Calculated properties

cubic copper (Cu) in Fm-3m, No. 225, solute element Al at the (100)-oriented free surface, (9 -1 1) vicinal slab, no reconstruction, steps ∥ [011], terraces 11.4 Å across, 1 Al/7.6 Å of step, Al-for-Cu substitution at the step edge by PBEsol -> Δz above the unrelaxed step-edge atoms -0.02 angstrom, Δx from the unrelaxed step edge (+x towards the lower terrace) -0.02 angstrom, shortest Al-Cu interatomic distance 2.50 angstrom